{"formula": "B6C", "sg": "R-3m", "case": "arsenic on the carbon site, 1-in-8 replacement", "xc": "hybrid DFT (HSE06)", "remark": "doubtful: it includes the strain energy of another functional's geometry", "energy of substitution [eV]": 0.2}
{"formula": "InAl4PSb4", "sg": "I-4", "case": "bismuth on the antimony site, 1-in-12 replacement", "xc": "DFT (r2SCAN)", "a-axis lattice constant [angstrom]": 9.648, "unit-cell parameter c [angstrom]": 6.114, "⟨d⟩ from the doped site to its 4 NNs [angstrom]": 2.763, "change in average atomic volume [%]": 0.561}
{"formula": "CoB (110) surface", "sg": "I4_1/amd", "case": "6.2 Å slab", "xc": "SOGGA", "WF [eV]": 5.3}
{"formula": "Cd4Al6O12Te", "sg": "I-43m", "case": "Hg substituting for Al, 1 in 12", "xc": "DFT (r2SCAN)", "computed maximum gap around the Fermi energy [eV]": 1.850, "computed energy of the lowest unoccupied state relative to the highest occupied state [eV]": 0.626}
{"formula": "MgLa2Zn", "sg": "P4/mmm", "case": "zirconium on the lanthanum site, 1-in-16 replacement", "xc": "DFT (r2SCAN)", "DOS near EF (about ±0.4 eV) [states/eV per atom]": 0.890}
{"formula": "Cd2HgO3", "sg": "R-3m", "xc": "DFT-PBEsol", "a-axis lattice constant [angstrom]": 3.410, "unit-cell parameter c [angstrom]": 26.69, "ρ [g/cm^3]": 8.775, "mean nearest-neighbour distance [angstrom]": 2.142, "mean interatomic distance between cadmium and its 6 nearest neighbouring atoms [angstrom]": 2.327}
{"formula": "Mo2C", "sg": "P-31m", "case": "gold on the molybdenum site, 1-in-18 replacement", "xc": "optB88-vdW", "DOS near EF (about ±0.4 eV) [states/eV per atom]": 0.609}
{"formula": "RbMo3S3", "sg": "P63/m", "case": "Mn substituting for Mo, 16.7% Mn", "xc": "SCAN+rVV10", "remark": "doubtful: the moment doesn't fit the electron count, so bands are partly filled on this k-mesh", "net spin magnetisation per cell [Bohr magnetons]": 1.334, "largest atomic spin magnetic moment [Bohr magnetons]": 2.537}
{"formula": "Sr2SiO4", "sg": "Fddd", "xc": "MACE-MPA-0 (machine-learned potential)", "θD from the mean sound velocity [K]": 391.9}
{"formula": "PtNiAgAl3 (11-20) surface", "sg": "P3m1", "case": "8.6 Å slab", "xc": "DFT (LDA)", "WF [eV]": 4.6}
{"formula": "Sn3GeTe4", "sg": "Amm2", "xc": "rVV10", "remark": "doubtful: it relaxed to a cell whose proportions differ from the given one's by over 8%", "DOS near EF (about ±0.4 eV) [states/eV per atom]": 0.255, "energy of mixing ΔE_mix (reference states: GeTe and SnTe, both in space group I4/mmm) [meV atom⁻¹]": 8.195}
{"formula": "TaNbCo5Ni", "sg": "P4/mmm", "case": "copper on the cobalt site (next to 8 Co and 4 Nb), 1-in-20 replacement", "xc": "DFT (r2SCAN)", "remark": "doubtful: the cells may be in different spin or electronic states, so their differences needn't come from the stated change", "change in average atomic volume [%]": 1.460}
{"formula": "V2NiSi2 (001) surface", "sg": "C2/m", "case": "7.6 Å slab", "xc": "hybrid DFT (HSE06)", "computed bandgap [eV]": 0.0}
{"formula": "Nb3Pd", "case": "(010)-oriented slab, approximately 9 Å thick, {110} in cubic notation", "xc": "hybrid DFT (HSE06)", "DOS near EF (about ±0.2 eV) [states/eV per atom]": 0.819}
{"formula": "TaFeGe", "sg": "P-62m", "xc": "hybrid DFT (HSE06)", "remark": "doubtful: the cells may be in different spin or electronic states, so their differences needn't come from the stated change", "DOS near EF (about ±0.4 eV) [states/eV per atom]": 0.420}
{"formula": "Ir2CoPt", "sg": "P4mm", "xc": "hybrid DFT (HSE06)", "remark": "doubtful", "net spin moment [μB/atom]": 0.5}
{"formula": "In2Ga2As3Sb", "sg": "Pmm2", "case": "zinc on the gallium site (next to 4 As), 1-in-8 replacement", "xc": "PET-MAD-S 1.6 (machine-learned potential)", "energy of substitution [eV]": 0.3}
{"formula": "SrPdNiGa5 (010) surface", "sg": "Imm2", "case": "17.8 Å slab", "xc": "vdW-DF3-opt1", "WF [eV]": 4.1}
{"formula": "Sr4O3F2", "sg": "C2/m", "xc": "SevenNet-l3i5+D3(BJ) (machine-learned potential)", "lowest optical phonon frequency at Γ (imaginary shown as negative) [cm-1]": 80.50}
{"formula": "Ga2S3", "sg": "Cmc2_1", "case": "free-standing 2D crystal, 2-layer stack", "xc": "DFT (LDA)", "electron affinity χ [eV]": 5.0}
{"formula": "Sc2NO", "sg": "R-3m", "case": "neutral vacant scandium site, 28-atom cell, chemical potentials of the pure elements", "xc": "DFT (r2SCAN)", "formation enthalpy [eV]": 2.3}
{"formula": "SrTcO3 (110) surface", "sg": "C2/m", "case": "10.4 Å slab", "xc": "DFT (r2SCAN)", "ionization energy [eV]": 3.8}
{"formula": "CoNi2Al2", "sg": "I4/mmm", "case": "(001) surface, 14.4 Å film", "xc": "MACE-MPA-0 (machine-learned potential)", "specific surface energy [J/m^2]": 2.9}
{"formula": "Sr2Zn4InAl3", "sg": "P-4m2", "xc": "hybrid DFT (HSE06)", "DOS near EF (about ±0.4 eV) [states/eV per atom]": 0.324}